We ran r2SCAN+rVV10 on a shorted capacitor of tetragonal (P4mm) PbTiO3 (001) between Pt(001) electrodes (17 cation planes thick, ending in PbO, at -3% biaxial strain, fcc Pt strained to fit the film, abrupt single-domain model) (remark: the same calculation in HSE06 missed its lab check) and found that its electron barrier (interface that the polarization points away from) is 1.71 eV, its electron barrier (interface that the polarization points toward) is 0.92 eV, its hole barrier (interface that the polarization points away from) is 0.37 eV and its hole barrier (interface that the polarization points toward) is 1.17 eV.

When the short-circuited TiN(111)/Pca2_1-ZrO2(001)/TiN(111) heterostructure with each electrode terminated by its Ti plane (thickness: 8 cation planes, electrodes: TiN (B1) strained to the film, model: abrupt single-domain, P reference: cubic fluorite) is calculated with RPBE on r2SCAN+rVV10 geometries (remark: the same calculation in HSE06 missed its lab check; a band edge is near the Fermi level in r2SCAN+rVV10, so carriers may spill into the film), the electron barrier (interface that the polarization points away from) is 0.74 eV, the electron barrier (interface that the polarization points toward) is 0.20 eV, the hole barrier (interface that the polarization points away from) is 3.23 eV and the hole barrier (interface that the polarization points toward) is 3.77 eV.

When a short-circuited metal-ferroelectric-metal stack of orthorhombic Pca2_1 Hf0.5Zr0.5O2(001) with LaO-terminated LaNiO3(001) on both sides (8 cation planes thick, ordered alloy, cubic perovskite LaNiO3 strained to fit the film, abrupt single-domain model, polarization counted from cubic fluorite) is calculated with PBEsol with a finer k-mesh on r2SCAN+rVV10 geometries (remark: the same calculation in HSE06 missed its lab check; the electrode is strained by up to 6.2%; an electrode reconstructed), the electron barrier (interface that the polarization points away from) is 2.69 eV, the electron barrier (interface that the polarization points toward) is 2.39 eV, the hole barrier (interface that the polarization points away from) is 1.32 eV and the hole barrier (interface that the polarization points toward) is 1.62 eV.

When a shorted capacitor of tetragonal (P4mm) KNbO3 (001) between Ir-ended IrAl(001) electrodes (17 cation planes thick, ending in NbO2, CsCl-type IrAl strained to fit the film, abrupt single-domain model) is calculated with TASK on r2SCAN+rVV10 geometries (remark: the same calculation in HSE06 missed its lab check; the electrode is strained by up to 6.1%; sensitive to the k-mesh; carriers spilled into the film in r2SCAN+rVV10, so barriers and fields reflect a pinned band edge, not the interface), the electron barrier (interface that the polarization points away from) is 0.23 eV, the electron barrier (interface that the polarization points toward) is -0.56 eV, the hole barrier (interface that the polarization points away from) is 2.21 eV and the hole barrier (interface that the polarization points toward) is 2.99 eV.